thermal ALD of Ru on Ru(0001) from RuH2(PF3)4, then H2O, doses: 10 Pa for 2 s then 100 Pa for 10 s, with 5 s purges
functional: a mean-field microkinetic model on optB88-vdW//rev-vdW-DF2 (worse than guessing on published processes)
remark: this model missed its lab check; unlimited, CVD-like growth from an endless supply of gas, with solid RuO2 favoured
net growth per cycle (GPC) of Ru at 400 °C: 0.90 atoms/nm²

bulk AlAs (F-43m) in which Ge substitutes for 6.25% of the As (N_Ge = 1.4×10²¹ cm⁻³), periodic array of neutral dopants, at the undoped r2SCAN lattice, no spin-orbit coupling
functional: LAK on r²SCAN geometries
remark: not checked against measurements
free-hole count per dopant: 1

gaseous ReO2F3, name: trifluorodioxorhenium
functional: binary-encounter-Bethe (BEB) theory on G0W0 levels//ωB97X-D3(BJ)
remark: not checked against measurements
electron-impact total ionization cross section (TICS) at 200 eV: 9.33 Å²
electron-impact total ionization cross section (TICS) at 500 eV: 6.14 Å²
electron-impact total ionization cross section (TICS) at 1000 eV: 3.90 Å²

ordered Mg0.5Zn0.5Se (space group P-4m2, no. 115), interstitial Na atom, an ordered alloy
functional: r²SCAN+rVV10 with HSE06 band edges
remark: a lower state may be missing
highest stable charge q: 1 e
minimum stable charge q_min: 0.00 e

wurtzite GaN (space group P63mc, no. 186), Ga vacancy defect paired with Mg at the Ga position, net spin 0 μB at charge 0 and 1 μB at charge -1, in a metastable form at charge -1
functional: HISS
remark: such values missed their lab check
vertical photoluminescence energy for electron capture at charge 0: 0.69 eV
vertical optical ionization energy, electron to the conduction band, initial charge state -1: 2.96 eV
vertical PL energy, valence band hole captured by the defect at q = -1: 1.10 eV
vertical absorption energy for exciting a valence band electron to the defect at charge 0: 3.37 eV

single Sb adatom on the W(100) surface
functional: transition-state theory on RPBE with r²SCAN+rVV10's prefactor
remark: the same calculation in r2SCAN+rVV10 missed its lab check on barriers
surface-diffusion hop rate per path, second-lowest-barrier direction, 25 °C: 1.2e-08 s⁻¹
surface-diffusion hop rate per path, second-lowest-barrier direction, 100 °C: 0.00015 s⁻¹
surface-diffusion hop rate per path, second-lowest-barrier direction, 250 °C: 7.7 s⁻¹
surface-diffusion hop rate per path, second-lowest-barrier direction, 400 °C: 3100 s⁻¹

pristine Pt(111), ordered monolayer of the phosphonic acid C11H23O3P (R-PO(OH)2 → RPO3H* + ½ H2, R = undec-10-enyl), 4.28 molecules per nm², 2 per cell
functional: rev-vdW-DF2
remark: this kind of calculation missed its lab check; such tilts were far too large
mean tilt angle θ of the tails relative to the surface normal: 43 degrees

a 6-layer stack of BN in Ab Ca Ab Bc Ab Bc stacking, sites lettered from the bottom, anions in capitals
functional: optB86b-vdW
remark: not checked against measurements
lattice constant set equal to that of the freestanding monolayer: 2.510 Å
electrostatic potential step Δφ across the slab (vacuum above minus below): 146.2 mV
vertical electric polarisation P_2D (upwards taken as positive): 1.294 pC/m